Simulation summary

Crystal & Space group & Case & Method & Remark & Result & expt. \\
\hline
TaWO4 & Cmmm & - & PBEsol & - & density of states within about 0.2 eV of the Fermi energy 0.508 states/eV per atom & - \\
MnFePt3Ni3 & P-4m2, no. 115 & - & r2SCAN & - & density of states within about 0.2 eV of the Fermi energy 0.423 states/eV per atom; spin polarisation near the Fermi level -32.14 %; maximum spin magnetic moment on a single atom 3.952 μB & - \\
ordered PtGe0.5Si0.5 & Pmn2_1, no. 31 & +1.2% shear strain between [001] and [100] & PBEsol & - & density of states within about 0.2 eV of the Fermi energy 0.235 states/eV per atom; energy difference ΔE with respect to the unstrained lattice 0.620 meV/atom; shear stress component 1.058 GPa & - \\
ordered Zr0.25Ti0.75Si & Pmmm, no. 47 & - & LAK & - & density of states within about 0.2 eV of the Fermi energy 0.479 states/eV per atom & - \\
cubic Laves phase CaAl2 & - & at 1 GPa & PBEsol & - & density of states within about 0.2 eV of the Fermi energy 0.468 states/eV per atom; melting point 1518 K & CaAl2 (Fd-3m) at ambient pressure: melting point 1353 K \\
Co2FeIn & Fm-3m, no. 225 & on the lattice of Co2FeAl & LAK & doubtful & density of states within about 0.2 eV of the Fermi energy 0.346 states/eV per atom; spin polarisation near the Fermi level -14.50 % & - \\
RuNiSi4 & R-3m, no. 166 & at 4.5 GPa & PBEsol & - & density of states within about 0.2 eV of the Fermi energy 0.338 states/eV per atom & - \\
IrPt3Al6 & P3m1 & - & PBEsol & - & density of states within about 0.2 eV of the Fermi energy 0.255 states/eV per atom & - \\
Ti3AlN4 & Pm-3m, no. 221 & - & PBE & - & density of states within about 0.2 eV of the Fermi energy 0.386 states/eV per atom & - \\
vanadium disulfide & - & atomically thin sheet & WC & - & density of states within about 0.2 eV of the Fermi energy 0.771 states/eV per atom & - \\
Zr2Ni2Ge3Si & Pm, no. 6 & - & LDA & - & density of states within about 0.2 eV of the Fermi energy 0.312 states/eV per atom & - \\
BiSbSe4 & P-6m2, no. 187 & - & PBE+D3(BJ) & - & density of states within about 0.2 eV of the Fermi energy 0.607 states/eV per atom & - \\
Ti3Sb & Pm-3n & - & PBE & - & density of states within about 0.2 eV of the Fermi energy 1.707 states/eV per atom & - \\
NbSnS2Se2 & P3m1, no. 156 & +1.6% biaxial strain in the (0001) plane & LDA (VWN) & - & density of states within about 0.2 eV of the Fermi energy 0.459 states/eV per atom & - \\
cupric oxide & P4_2/mmc, no. 131 & +2.4% uniaxial strain along [001], other dimensions held & LDA & - & density of states within about 0.2 eV of the Fermi energy 0.543 states/eV per atom; average Fermi velocity 3.070 10⁵ m/s; energy difference ΔE with respect to the unstrained lattice 7.265 meV/atom; stress along the uniaxial loading direction (positive for tension) 9.024 GPa & - \\
ordered Sn0.125Si0.375Ge0.5 & Cm, no. 8 & -1.5% biaxial strain in the (100) plane & PBEsol & - & density of states within about 0.2 eV of the Fermi energy 0.080 states/eV per atom; energy difference ΔE with respect to the unstrained lattice 5.946 meV/atom; avg. in-plane stress (+ = tension) -2.729 GPa & - \\
MoSiC2 & P-4m2 & +2% biaxial strain in the (001) plane & PBEsol & - & density of states within about 0.2 eV of the Fermi energy 0.666 states/eV per atom; average Fermi velocity 3.904 10⁵ m/s; energy difference ΔE with respect to the unstrained lattice 7.329 meV/atom; avg. in-plane stress (+ = tension) 5.201 GPa & - \\
Pd3Ga2Sn2 & Cm, no. 8 & - & LDA & - & density of states within about 0.2 eV of the Fermi energy 0.422 states/eV per atom & - \\
Al2PBi & R3m & - & PBEsol & doubtful & density of states within about 0.2 eV of the Fermi energy 0.071 states/eV per atom & - \\
Ta2PtCu & P4/mmm & - & r²SCAN+SOC & - & density of states within about 0.2 eV of the Fermi energy 0.846 states/eV per atom & - \\
MnAuAl4 & I422, no. 97 & - & optB88-vdW & - & density of states within about 0.2 eV of the Fermi energy 0.429 states/eV per atom; maximum spin magnetic moment on a single atom 2.006 μB & - \\
CrMoO6 & P4/mmm, no. 123 & at 2.5 GPa & PBEsol & doubtful & density of states within about 0.2 eV of the Fermi energy 0.466 states/eV per atom & - \\
IrCoSi4 & P4/mmm, no. 123 & - & r2SCAN & - & density of states within about 0.2 eV of the Fermi energy 0.283 states/eV per atom & - \\
brucite-type H2CoO2 & - & - & r2SCAN & doubtful: the average over energy may be far from the value at the Fermi level itself, and can even change the other way & density of states within about 0.2 eV of the Fermi energy 1.023 states/eV per atom & - \\
Ga5N2P2As & R3m, no. 160 & +2% uniaxial strain along [0001], other dimensions held & PBE & - & density of states within about 0.2 eV of the Fermi energy 0.059 states/eV per atom; energy difference ΔE with respect to the unstrained lattice 3.995 meV/atom; stress along the uniaxial loading direction (positive for tension) 3.688 GPa & - \\
hcp gold & P6_3/mmc, no. 194 & -0.8% biaxial strain in the (11-20) plane & PBEsol+SOC & - & density of states within about 0.2 eV of the Fermi energy 0.343 states/eV per atom; average Fermi velocity 11.10 10⁵ m/s & - \\
Zr2InB & P6_3/mmc, no. 194 & - & TPSS & - & density of states within about 0.2 eV of the Fermi energy 0.685 states/eV per atom & - \\
Ga2SeTe2 & R-3m, no. 166 & - & PBE+D3(BJ) & - & density of states within about 0.2 eV of the Fermi energy 0.389 states/eV per atom & - \\
OsSi & Pm-3m & - & PBE & doubtful & density of states within about 0.2 eV of the Fermi energy 0.152 states/eV per atom & - \\
HfTiC & R3m & +1.5% biaxial strain in the (10-10) plane, other dimensions held & optB86b-vdW & - & density of states within about 0.2 eV of the Fermi energy 0.620 states/eV per atom; average Fermi velocity 3.091 10⁵ m/s & - \\
Pt2ZnAg & P4/mmm, no. 123 & -3% biaxial strain in the (001) plane & PBEsol & doubtful & density of states within about 0.2 eV of the Fermi energy 0.544 states/eV per atom; average Fermi velocity 4.993 10⁵ m/s; energy difference ΔE with respect to the unstrained lattice 18.53 meV/atom & - \\
ordered Al0.5In0.5P & P-3m1, no. 164 & - & r²SCAN+D3(BJ) & - & density of states within about 0.2 eV of the Fermi energy 0.384 states/eV per atom & - \\